When LiTiPd6 (space group P4/mmm) is calculated with DFT-r2SCAN, the lowest principal value of ρe-ph at 300 K from r2SCAN with any correction for spin-orbit interaction is 26.42 uOhm cm.
When Hf2TiO6 (space group P42/mnm, #136) is calculated with Boltzmann equation in r²SCAN, the fraction of the phonon thermal conductivity carried by interband tunneling at 300 K (r2SCAN BTE) is 7.52 %, the highest-to-lowest directional ratio of lattice thermal conductivity κl at 300 K obtained by solving the BTE with r2SCAN force constants is 1.17, the 300 K lattice thermal conductivity (LTC) in the lowest-κ direction from r2SCAN Boltzmann transport calculations is 7.17 W/(m·K), the r2SCAN BTE mode-averaged phonon linewidth normalized by frequency at 300 K is 3.16 %, the κl,avg (300 K, phonon BTE, r2SCAN) is 7.57 W/(m·K) and the r²SCAN κl,avg at T = 300 K and grain size d = 20 nm is 3.74 W/(m·K).
When HgBiAs (space group R3m, #160) is calculated with rev-vdW-DF2, the theoretical density is 8.79 g/cc, the energy relative to competing phases is 83 meV atom⁻¹ and the D(EF) is 0.17 per eV per atom.
When Hf2CoAs (space group P21/m, #11) is calculated with DFT-r2SCAN, the total magnetic moment per atom is 0.00 μB/atom.
We ran DFT-r2SCAN on Sc6MgRu5 (space group Immm, #71) and found that its total magnetic moment per atom is 0.00 μB/atom.
When pyrochlore Dy2Sn2O7 is calculated with r²SCAN0, the high-frequency dielectric constant is 3.67, the min ω_opt(Γ) is 62 cm⁻¹ and the wavenumber of the highest vibrational mode at the Brillouin zone center with TO–LO splitting is 788 cm⁻¹.
We ran HSE06+D3 on InSeCl (space group Pmmn, #59) and found that its total magnetic moment per atom is 0.00 μB/atom.
We ran DFT-r2SCAN on chalcopyrite MgSiP2 (space group I-42d, #122) and found that its r2SCAN-BTE κl ∥ a at 300 K is 26.66 W/(m·K), its lattice thermal conductivity along the b axis at 300 K (BTE, r2SCAN) is 26.66 W/(m·K), its lattice thermal conductivity along the c axis at 300 K (BTE, r2SCAN) is 26.06 W/(m·K), its phonon mean free path at 50% cumulative lattice thermal conductivity at 300 K (BTE, r2SCAN) is 202.3 nm, its average lattice thermal conductivity κL at 300 K without isotope scattering (Boltzmann transport equation, r2SCAN) is 27.07 W/(m·K) and its four-phonon contribution to the total scattering rate of heat-carrying phonons at 300 K (BTE, r2SCAN) is 6.3 %.
We ran r²SCAN+U, with HSE06's ε∞ on Na2LiTiF6 (space group P21/c, #14) and found that its wavenumber of the highest vibrational mode at the Brillouin zone center with TO–LO splitting is 623 cm⁻¹ and its Δn(0) is 0.442.
We ran HSE06, on the structure from r²SCAN on monoclinic Gd2MoO6 and found that its high-frequency dielectric constant is 4.21.
We ran DFT-r2SCAN on Zr3GaC (space group Cmcm, #63) and found that its elastic shear modulus is 94 GPa and its modulus of elasticity is 230 GPa.
When LiMoS2 (space group P-1) is calculated with DFT-HSE06, the calculated direct band gap is 1.65 eV.
When Ba2CaUO6 (space group P21/c, #14) is calculated with DFT-r2SCAN, the r2SCAN-BTE κl ∥ a at 300 K is 1.65 W/(m·K), the lattice thermal conductivity along the b axis at 300 K (BTE, r2SCAN) is 1.56 W/(m·K), the lattice thermal conductivity along the c axis at 300 K (BTE, r2SCAN) is 1.53 W/(m·K), the phonon mean free path at 50% cumulative lattice thermal conductivity at 300 K (BTE, r2SCAN) is 11.8 nm, the average lattice thermal conductivity κL at 300 K without isotope scattering (Boltzmann transport equation, r2SCAN) is 1.56 W/(m·K) and the four-phonon contribution to the total scattering rate of heat-carrying phonons at 300 K (BTE, r2SCAN) is 22.2 %.
We ran DFT-r2SCAN on the (0001) surface of Y2CH (space group P3m1, #156) and found that its surface formation energy is 0.57 J m-2.
We ran DFT-HSE06 on CuIn2AsTe2 (space group I-4m2, #119) and found that its formation enthalpy is -0.40 eV per atom.
We ran r²SCAN with the coupling to phonons on Bi3Te4 (space group R-3m, #166) and found that its r2SCAN Sommerfeld coefficient is 18.35 mJ/(mol K²).